First-principles data

We ran r2SCAN on an In atom (neighbours O at 2.12, 2.14, 2.15 and 2.23 Å; H at 1.80 Å; nearest metal In at 3.24 Å; 1.8 Å from the defect) at an O vacancy holding two H (charge 0; as two H on metals; the missing O was bonded to 2 In and 2 Ga; nearest metals Ga at 2.2 Å, Ga at 2.2 Å, In at 2.3 Å, In at 2.8 Å and In at 3.4 Å) in amorphous In-Ga oxide (In:Ga = 1:1) (remark: not checked against measurements; a learned potential made the glass; with the core hole its sign may differ) and found that its initial-state In 1s binding-energy shift (relative to its element's mean in the defect-free film) is 0.35 eV and its initial-state In 1s binding-energy shift (relative to the same atom without the defect) is -0.01 eV. We ran r2SCAN on an In atom (neighbours O at 2.10, 2.15, 2.20 and 2.20 Å; H at 1.82 Å; nearest metal Zn at 3.28 Å; 1.82 Å from the defect) at an O vacancy holding two H (charge 0; as two H on metals; the missing O was bonded to 3 In; nearest metals In at 1.8 Å, In at 2.3 Å, In at 2.4 Å, In at 3.1 Å and In at 3.3 Å) in a-In-Zn-O (cation ratio In:Zn = 5:1) (remark: not checked against measurements; a learned potential made the glass; with the core hole its sign may differ) and found that its initial-state In 1s binding-energy shift (relative to its element's mean in the defect-free film) is 0.59 eV and its initial-state In 1s binding-energy shift (relative to the same atom without the defect) is 0.34 eV. When an In atom (bonded to 5 O; 2.90 Å from the defect) at an O vacancy (charge +2; the missing O was bonded to 1 Ga and 2 Zn; nearest metals Zn at 2.1 Å, Ga at 2.1 Å, Zn at 2.9 Å, In at 2.9 Å and Ga at 3.1 Å) in InGaZnO₄ (amorphous, quench rate = 3 K/ps) is calculated with r2SCAN (remark: not checked against measurements; a learned potential made the glass; includes a lasting rearrangement of the glass; without the cell's charged background, about 0.2 eV higher per unit of positive charge; with the core hole its sign may differ), the initial-state In 1s binding-energy shift (relative to its element's mean in the defect-free film) is -0.24 eV and the initial-state In 1s binding-energy shift (relative to the same atom without the defect) is -0.28 eV. When an In atom (bonded to 6 O; 3.49 Å from the defect) at interstitial H (charge -1; as a hydroxyl; nearest metals Ga at 2.5 Å, In at 2.7 Å, In at 2.9 Å, In at 2.9 Å and In at 2.9 Å) in non-crystalline In–Ga–Zn oxide with [In]:[Ga]:[Zn] = 10:1:1 is calculated with r2SCAN (remark: not checked against measurements; a learned potential made the glass; metals trap two of the electrons, and in HSE06 such forms are almost never as stable as charge +1; without the cell's charged background, about 0.2 eV higher per unit of positive charge; with the core hole its sign may differ), the initial-state In 1s binding-energy shift (relative to its element's mean in the defect-free film) is -0.40 eV and the initial-state In 1s binding-energy shift (relative to the same atom without the defect) is 0.16 eV. When an In atom (with a share of the trapped electrons; neighbours O at 2.16, 2.16, 2.20 and 2.29 Å; nearest metal Ga at 2.91 Å; 1.46 Å from the defect) at an O vacancy (charge 0; the missing O was bonded to 2 In and 1 Ga; nearest metals In at 1.5 Å, In at 1.8 Å, Ga at 2.2 Å, In at 3.6 Å and Ga at 3.7 Å) in amorphous In-Ga-Zn oxide (In:Ga:Zn = 3:2:1) is calculated with r2SCAN (remark: not checked against measurements; a learned potential made the glass; the structure isn't a minimum in HSE06; with the core hole its sign may differ), the initial-state In 1s binding-energy shift (relative to its element's mean in the defect-free film) is 0.31 eV and the initial-state In 1s binding-energy shift (relative to the same atom without the defect) is 0.80 eV. When an In atom (bonded to 6 O; 2.65 Å from the defect) at interstitial H (charge +1; as a hydroxyl; nearest metals In at 2.5 Å, In at 2.7 Å, In at 2.8 Å, Zn at 2.9 Å and Zn at 3.1 Å) in non-crystalline In–Ga–Zn oxide with [In]:[Ga]:[Zn] = 2:1:3 is calculated with r2SCAN (remark: not checked against measurements; a learned potential made the glass; without the cell's charged background, about 0.2 eV higher per unit of positive charge; with the core hole its sign may differ), the initial-state In 1s binding-energy shift (relative to its element's mean in the defect-free film) is 0.18 eV and the initial-state In 1s binding-energy shift (relative to the same atom without the defect) is 0.26 eV. When an In atom (bonded to 4 O and 1 H; to 5 O without the defect; 1.86 Å from the defect) at interstitial H (charge -1; as H on metal; nearest metals In at 1.8 Å, In at 1.9 Å, In at 3.1 Å, In at 3.3 Å and Ga at 3.4 Å) in non-crystalline In–Ga–Zn oxide with [In]:[Ga]:[Zn] = 3:1:1 is calculated with r2SCAN (remark: not checked against measurements; a learned potential made the glass; usually not the lowest form at this charge; without the cell's charged background, about 0.2 eV higher per unit of positive charge; with the core hole its sign may differ), the initial-state In 1s binding-energy shift (relative to its element's mean in the defect-free film) is 0.11 eV and the initial-state In 1s binding-energy shift (relative to the same atom without the defect) is 0.24 eV.